Calculations on Fe₂₁Mn₂B₆ (Fm3̄m) with r2SCAN yield an electrons per atom (filled shells, Mn 3d) of 5.4, a band centre from the Fermi level (filled shells, Mn 3d) of -3.76 eV, an electrons per atom (filled shells, Fe 3d) of 6.7, a band centre from the Fermi level (filled shells, Fe 3d) of -2.77 eV, an electrons per atom (filled shells, B 2p) of 2.9 and a band centre from the Fermi level (filled shells, B 2p) of -4.40 eV.